Formula; Space group; System; Functional; Computed band gap [eV]; lab value
wurtzite magnesium telluride; -; -; G0W0 with spin-orbit coupling; 3.88; band gap = 3.49 eV (β, wurtzite, direct)
CaHg3Cd3O6(OH)Cl; C2/m; start: HSE06; G₀W₀@HSE06 with spin-orbit coupling; 2.96; -
monoclinic Li5CuSi3O9; P21; -; HSE; 3.94; -
tetragonal MgSnP2; P-4m2; -; HSE; 1.43; -
hexagonal Gd2O3; P-3m1; -; HSE; 5.60; Gd2O3 (Ia-3): band gap = 5.3 eV (approximate)
orthorhombic BaSn2O5; Cmcm; -; HSE; 3.08; -
rhombohedral Ta2Mo3O14; R-3m; -; r2SCAN+rVV10; 1.85; -
Ba3Ge4Se; I4/mcm; -; HSE; 0.83; -
tetragonal SrO2 (strontium dioxide); I41/acd; -; HSE; 5.28; -
L10 PtZn; -; -; r²SCAN; 0.00; -
orthorhombic RaPb2TeSe2; Cmcm; -; DD-r2SCANH with spin-orbit coupling; 0.91; -
cubic Ca3CdSe4; Pm-3m; -; HSE; 0.42; -